A (0001)-oriented surface of beta-Ge3N4 (4.7 Å thick layer) was studied in PET-OMat-S+D3(BJ) (machine-learned potential), where its surface energy equals 2.28 J/m2.